1. substrate-free HfO2 film with a thickness of 5 cation layers, cut parallel to the (011) plane of the polar Pca21 crystal, polar axis: c, adsorbates: none: one-shot HSE06 on r2SCAN+rVV10 orbitals and geometries (remark: this method missed its lab check; the k-mesh can miss a band edge) E_vac − E_VBM(bulk) at the positive polar surface 6.37 eV, bulk-referenced ionization potential of the negatively polarized surface 7.91 eV